DFT results

compound	symmetry	method	computed energy band gap [eV]
LiBa2In7	P-4m2	r2SCAN+rVV10	0.00